Simulation summary

| Compound | Symmetry | System | Theory | Remark | Result |
|---|---|---|---|---|---|
| GaN | No. 186 | hexagonal wurtzite, compressive loading parallel to [2$\bar{1}$$\bar{1}$0], cell otherwise free to deform | RPBE | past the first instability in r2SCAN | true stress in compression at 27% strain 127.6 GPa; true stress in compression at 28% strain 107.2 GPa |
| a C dangling bond (backed by three Si) with added Cl near the interface of SiO2 on the polar faces of 4H-SiC | - | 0.9 Å into the 4H-SiC from interface 2, the C face, (000-1), of 4H-SiC against SiO2 | HISS | one site in one model; the site was built around H, so may be tight; a lower structure may be missing; not checked against measurements | passivation energy E$_{pass}$ vs. Cl$_2$ molecules at E$_F$ = E$_v$ + E$_g$/2 of 4H-SiC (exothermic if negative) -1.04 eV; passivation reaction energy (negative if exothermic) from HCl, releasing 1/2 H2 (Fermi level at mid-gap of 4H-SiC) -0.02 eV |
| clean Si(001)-(2×1) apart from the reaction site | - | reaction Cl* + H* → HCl(g) (recombinative desorption) at neighbouring atoms of two dimers in one row (Ge-Cl and Ge-H), slab model with a 2.36 nm² lateral cell | transition-state theory on r²SCAN+rVV10 | this method missed its lab check on barriers; a state with two lone dangling bonds may have a lower, spin-polarized form; the products lie above the transition state | lg(k/s⁻¹) at 400 °C 2.5; lg(k/s⁻¹) at 600 °C 4.9; lg(k/s⁻¹) at 800 °C 6.4; lg(k/s⁻¹) at 1000 °C 7.5 |
| gas-phase dissociative ionization e⁻ + TeEt2 → TeEt + C2H5⁺ + 2 e⁻ | - | - | B2GP-PLYP-D3(BJ)//ωB97X-D3(BJ) | not checked against measurements | thermochemical reaction threshold ΔE(0 K) 10.18 eV |
| a free-standing (-101) film of 8 cation layers cut from monoclinic (P21/c) ZrO2 | - | with 3 HF taken up on each face per 35 Å² cell | r²SCAN+rVV10 | not checked against measurements; sensitive to the arrangement of H; the k-mesh can miss a band edge | χ (bulk CBM, two-surface average) 3.83 eV |
| amorphous Si3N4 with 4.3 NH2 and 4.3 NH per nm² | - | reaction [C2H3O2]* + Mo(MeCp)(CO)2(NO) → [C2H3O2]Mo(MeCp)(CO)(NO)* + CO (Mo(MeCp)(CO)2(NO) = dicarbonyl(methylcyclopentadienyl)(nitrosyl)molybdenum) at a full inhibitor layer of acetic acid (bound by AcOH + NH2* → C2H3O2* + NH3; 4.3 per nm²), 1.16 nm² cell | optB88-vdW//r²SCAN+rVV10 | not checked against measurements; its edge-sharing tetrahedra may be unusually reactive; one patch of a glass that a learned potential made; the slab has a lower form | ΔE$_r$ for forming the adsorbed products from the non-interacting reactants 0.50 eV; reaction energy from the separated reactants to the separated products 0.66 eV |
| unsupported 3-cation-layer (001) slab cleaved from ferroelectric o-HfO$_2$ (Pca21) | - | polar axis along c, 1×2 supercell, 1 O²⁻ transferred from the negative to the positive surface per 52 Å² | r²SCAN+rVV10 | not checked against measurements; it may have no barrier to the lower form; only metastable | layer-averaged cation Bader charge (cation layer 1, numbered from the positive face of the polarisation) 2.56 e; layer-averaged cation Bader charge (cation layer 2, numbered from the positive face of the polarisation) 2.64 e; layer-averaged cation Bader charge (cation layer 3, numbered from the positive face of the polarisation) 2.58 e |
| polar Pca2₁ HfO$_2$ with cation-site La and anion-site F fractions of 6.25% and 3.12% respectively | - | σ = 0, one Hf$_{30}$La$_2$O$_{62}$F$_2$ SQS supercell, coherent polarization reversal with polar/spacer layer exchange | r²SCAN+rVV10 | this method missed its lab check; real films switch at far lower fields | intrinsic coercive field from the maximum slope of the switching path, forward 14.0 MV/cm; E$_c$,int from the path's maximum slope, backward direction 9.8 MV/cm |
| RuAl(110) (clean surface) | - | surface Ru atom (bonded to 6 Al and 4 Ru, and to I of the adsorbate; 0.1 Å above the adsorbate-free surface's top heavy atom; one of 6 alike) beside intact adsorbed HfI4, adsorbate coverage of 1.00 per nm² | r²SCAN ΔSCF on r²SCAN+rVV10 geometries | its lab check passed, but had no case like this; partly dissociated, with a bond stretched by over 18%; its calibration, in a metal, may not carry over | Ru 3d5/2 binding energy (referenced to the Fermi level, calibrated to one measured line) 278.55 eV |
| 4H-SiC | P63mc | Si on C's site next to interstitial H, 4H polytype, charge 0, spin 1/2, on the hexagonal site of C, about Cs symmetry, nucleus: Si with 1 H at 1.84 Å, 3 C at 1.87 to 1.88 Å and 1 Si at 2.18 Å, 1.84 Å from the atom with the most spin | PBEsol on HSE06 geometries | this charge is never the stable one | atomic spin population (Voronoi partitioning) 0.086 electrons |
| HfZrO4 | Pc | interstitial N, polar orthorhombic phase, Hf and Zr in alternate (001) planes, charge 0, spin 1/2, about C1 symmetry, nucleus: O with 2 Hf at 2.06 to 2.16 Å and 1 Zr at 2.11 Å, 2.59 Å from the atom with the most spin | HSE | - | ¹⁷O hyperfine coupling (A$_{xx}$ + A$_{yy}$ + A$_{zz}$)/3 -15.2 MHz; ¹⁷O anisotropic HFCC A$_{aniso}$ (A∥ = A$_{iso}$ + 2A_aniso) -4.87 MHz; C$_Q$(¹⁷O) 1.83 MHz; quadrupole asymmetry parameter 0.04; atomic spin population (Voronoi partitioning) 0.028 electrons; integrated s spin density inside the atomic PAW sphere 0.002 electrons |
| Si-rich hydrogenated amorphous silicon nitride (a-SiN:H, 13 at.% H, Si$_{52}$N$_{56}$H$_{16}$ supercell) | - | reaction Si-N + H2 → Si-H + H-N of one molecule with one Si-N bond, one scissile bond of 1.85 Å selected for a low-lying transition state, with 4 N around the target Si and 3 Si around the leaving N, whose other bonds are at 110° and 131° to it | r²SCAN on r²SCAN+rVV10 geometries | the same calculation in r2SCAN+rVV10 missed its lab check on reaction energies; the glass is a bond-switching model | product-state energy with the free molecule plus empty glass as the zero of energy (negative = more stable) -0.35 eV |
| (Sc, Sb) co-doped rutile TiO$_2$ with 2 Sc and 2 Sb on Ti sites in 8 formula units | - | most stable configuration found, cell and ions fully relaxed, C2/m symmetry | r²SCAN+rVV10 | not checked against measurements | mean bond distance around Ti 1.954 Å; d$_{min}$ of Ti bonds 1.853 Å; ECN of Ti 5.7; maximum titanium offset with respect to its site in the ideal structure 0.12 Å; mean bond distance around Sc 2.080 Å; d$_{min}$ of Sc bonds 2.063 Å |
| the reaction CH2N* → HCN* + H* on Al-terminated γ-TiAl(110) | - | - | harmonic transition-state theory on r²SCAN+rVV10//rev-vdW-DF2 | the same calculation in rev-vdW-DF2 missed its lab check on barriers; the slab's lower magnetic state isn't used | log10 of the forward rate coefficient in s⁻¹ at 200 °C 7.3; log10 of the forward rate coefficient in s⁻¹ at 300 °C 8.3; log10 of the forward rate coefficient in s⁻¹ at 400 °C 9.0; log10 of the reverse rate constant in s⁻¹ at 300 °C, per site at unit coverages 5.8 |
| electron attachment to an isolated SnCl(OH) molecule with dissociation into neutral SnCl and the OH⁻ anion | - | - | CCSD(T)//ωB97X-D3(BJ) | not checked against measurements | thermochemical reaction threshold ΔE(0 K) 2.26 eV |
| the gas-phase dissociative ionization e⁻ + SiH3(StBu) → SiH3 + StBu⁺ (rearranged) + 2 e⁻ | - | - | CCSD(T)//ωB97X-D3(BJ) | not checked against measurements | thermochemical reaction threshold ΔE(0 K) 10.05 eV |
| Ga$_2$O$_3$ with an amorphous structure | - | random atom, no defects | HSE06 ΔSCF on r²SCAN geometries | not checked against measurements; a learned potential made the glass | avg. ΔBE(Ga 2p) (8 sites, vs. mean Ga BE of the defect-free film) 0.06 eV; Ga 2p BE shift vs. the defect-free film's Ga mean (lowest of 8 sites) -0.20 eV; Ga 2p BE shift vs. the defect-free film's Ga mean (highest of 8 sites) 0.28 eV; 1-sigma scatter of the gallium 2p core-electron binding energy shift (ΔCEBE) across 8 sites 0.17 eV; mean Ga 2p core-level binding-energy shift over the 4 sites bonded to 4 O (relative to the Ga mean in the defect-free film) 0.18 eV; mean Ga 2p core-level binding-energy shift over the 3 sites bonded to 5 O (relative to the Ga mean in the defect-free film) -0.05 eV |
| amorphous-phase GeSe$_2$ | - | reaction Se-Se + HF → Se-F + H-Se of one molecule with one Se-Se bond, at one 2.41 Å bond picked for a low transition state and for a low product, with the attacked Se bonded to 1 Ge and 1 Se, and the leaving Se to 1 Ge and 1 Se at an angle of 86° to the bond | r²SCAN+rVV10 | barely checked against measurements; a learned potential made the glass; probably about 0.2 eV too low, to judge by coupled cluster on molecules | transition-state energy relative to the gas-phase molecule and pristine glass 0.87 eV; activation energy relative to the molecule's lowest-energy state next to the bond 1.42 eV |
| tetragonal perovskite O$_3$PbTi | - | F dopant on an O site, 1b site, CN = 1 (Ti), d$_{avg}$ = 1.76 Å | r²SCAN | - | net atomic charge of F from Bader analysis, defect charge state +1 -0.78 e |
| FeB-type HfSi | - | - | RPBE | not checked against measurements | ρ₀λ product along a (constant mean free path approximation) 32.5 ×10⁻¹⁶ Ω m²; product of bulk resistivity and electron mean free path for current along b, with constant mean free path 29.5 ×10⁻¹⁶ Ω m²; ρλ along the c axis at constant λ 33.8 ×10⁻¹⁶ Ω m²; (ρ₀λ)_avg, average over transport directions, constant mean free path 31.8 ×10⁻¹⁶ Ω m² |
| gas-phase dissociative electron attachment e⁻ + Rh(OMe)3 → Rh(OMe)2 + OCH3⁻ | - | - | ωB97M-V//ωB97X-D3(BJ) | not checked against measurements | thermochemical reaction threshold ΔE(0 K) 0.56 eV |
| clean Co(0001) | - | reaction MoCl4* → MoCl3* + Cl* (further dissociation; following MoCl5 → MoCl4* + Cl*; the grafted Mo is bonded to seven Co of the surface), slab model with a 0.84 nm² lateral cell | r²SCAN+rVV10 | - | TS bond length of the Mo–Cl bond that is cleaved 3.30 Å; lower limit of the transition-state imaginary frequency 27 cm^-1 |
| the reaction NiCl2* + Si* → NiCl* + SiCl* on Si-terminated NiSi2(111) | - | - | optB88-vdW//rev-vdW-DF2 | the same calculation in rev-vdW-DF2 missed its lab check; the path may rise further; the barrier may be too low, as DFT didn't follow the whole path; a lower minimum lies just before the saddle; only an estimate, as no saddle converged | reaction barrier referenced to the separately adsorbed reactants 0.20 eV |
| reaction HBr* + O* → OH* + Br* on Mo/N-terminated β-Mo2N(001) | - | - | optB88-vdW//rev-vdW-DF2 | the same calculation in rev-vdW-DF2 missed its lab check; no saddle, as the path falls straight to the products | ΔE$_{max}$ of the proposed path vs. separately adsorbed reactants 0.09 eV |
| CaCu5-type Cu$_5$La | - | single-crystalline, specularity parameter p = 0, average over crystal orientations | PBEsol + a Boltzmann size-effect model | not checked against measurements; its bulk resistivity comes from a calculation that missed its lab check; the phonons aren't converged | electrical resistivity at T = 295 K for a square cross-section interconnect line with 5 nm width 49.6 micro-ohm cm; electrical resistivity at T = 295 K for a square cross-section interconnect line with 10 nm width 37.2 micro-ohm cm; electrical resistivity at T = 295 K for a square cross-section interconnect line with 20 nm width 31.0 micro-ohm cm; electrical resistivity at T = 295 K for a square cross-section interconnect line with 50 nm width 27.5 micro-ohm cm |
| L12 Al$_3$Sc | - | - | TASK | not checked against measurements | ρ₀λ product (constant mean free path approximation) 13.5 ×10⁻¹⁶ Ω m² |
| otherwise hydrogen-terminated silicon (001)-(2×1) with one arsenic atom just below the adsorption site | - | reaction Ge2H6(g) → GeH3* + GeH3* (dissociative adsorption) at the two atoms of one dimer (bare Si and bare Si), slab model with a 2.36 nm² lateral cell | RPBE//r²SCAN+rVV10 | r2SCAN+rVV10 missed its lab check on barriers | E$_a$ from the adsorbed state 0.71 eV; E$_{TS}$ − E(separated reactants) 1.04 eV; reverse barrier 2.07 eV; ΔE‡_overall, largest rise from any state to a subsequent one 1.04 eV |
| Mo(110), with half a layer of O in threefold hollows (2×1) | - | F atom (bonded to 2 Mo of the surface; F-surface Mo 2.08 to 2.20 Å) of reacted NF3 (split into N (on Mo) and 3 × F (on Mo)), coverage 0.89 per nm² | r²SCAN ΔSCF on r²SCAN+rVV10 geometries | its lab check passed, but had no case like this; other products may be lower | F 1s binding energy (referenced to the Fermi level, calibrated to one measured line) 683.45 eV |
| amorphous In-Ga-Zn-O (In:Ga:Zn = 3:1:1) | - | In atom (bonded to 5 O at 2.11 to 2.27 Å), pristine, quenched model 1 | r²SCAN | such values missed their lab check, which had only other elements; a learned potential made the glass | ¹¹⁵In C_Q -107 MHz; η (EFG) 0.42 |
| reaction Ta((CH3)3CNH)(NH)* → Ta((CH3)3CNH)N* + H* on N-terminated ε-TaN(10-11) | - | - | harmonic transition-state theory on rev-vdW-DF2 | this method missed its lab check on barriers | log10 of the forward rate coefficient in s⁻¹ at 200 °C 6.6; log10 of the forward rate coefficient in s⁻¹ at 300 °C 7.8; log10 of the forward rate coefficient in s⁻¹ at 400 °C 8.6; log10 of the reverse rate constant in s⁻¹ at 300 °C, per site at unit coverages 0.6 |
| thermal ALD of CuAl2 on Al-terminated θ-CuAl2(001) from [CuI]3, then AlCl3, then H2 | - | doses: 10 Pa for 2 s then 100 Pa for 10 s then 100 Pa for 10 s, with 5 s purges | a mean-field microkinetic model on rev-vdW-DF2 (worse than guessing on published processes) | this model missed its lab check; growth from the precursor alone may be false; saturation is unsure, as dense layers rebuild the surface; by-products leave only because the model's crowding weakens their binding; unlimited, CVD-like growth from an endless supply of gas, off the film's composition | net Al loading per cycle at T = 200 °C 0.00 atoms/nm²; net Cu loading per cycle at T = 200 °C 14 atoms/nm²; net Al loading per cycle at T = 300 °C 0.00 atoms/nm²; net Cu loading per cycle at T = 300 °C 550 atoms/nm²; net Al loading per cycle at T = 400 °C 0.00 atoms/nm²; net Cu loading per cycle at T = 400 °C 7600 atoms/nm² |
| amorphous Al$_2$O$_3$ with a surface OH density of 7.2 nm⁻² | - | Cl atom (bonded to Hf, and to Al of the surface) of intact adsorbed HfCl4, adsorbate coverage of 0.90 per nm² | HSE06 ΔSCF on r²SCAN+rVV10 geometries | its lab check passed, but had no case like this; one small patch, and a learned potential made the glass; the surface is metastable, as it has a lower form; a bond of the surface opens | Cl 2p3/2 BE (vs. E$_{vac}$ of the adsorbate-free surface, one-point calibration to experiment) 203.76 eV |